With DFT-PBEsol, we obtain for Fe₂PtPdSiGe (P4mm) (2 + 2 superlattice) a density of states within about 0.4 eV of the Fermi level of 0.689 states/eV per atom, a spin polarisation near the Fermi level of -67.03 %, a largest spin moment on one atom of 1.925 μB, a magnetocrystalline anisotropy (positive for an easy axis) of 0.241 meV/atom, a magnetocrystalline anisotropy per volume (positive for an easy axis) of 2.924 MJ/m³ and an orbital moment of the most magnetic element of 0.047 μB.
With WC, we obtain for CoZnSn (Amm2) a density of states within about 0.4 eV of the Fermi level of 0.637 states/eV per atom.